Calculated properties

Calculations on the reaction Al(CH3)2Cl* → Al(CH3)2* + Cl* on Al-terminated γ-TiAl(110) precovered with 7.3 Br per nm² (A = 1.37 nm²) with harmonic transition-state theory on optB88-vdW//rev-vdW-DF2 (remark: the same calculation in rev-vdW-DF2 missed its lab check on clean surfaces' barriers; the surface itself rearranges; the layer has a lower arrangement that the search missed; may include a further rebuilding of the surface; may be too fast, as any rise to the separated fragments isn't counted) yield a log10 of the forward rate constant in s⁻¹ (200 °C) of 6.3, a log10 of the forward rate constant in s⁻¹ (300 °C) of 7.3 and a log10 of the forward rate constant in s⁻¹ (400 °C) of 8.0.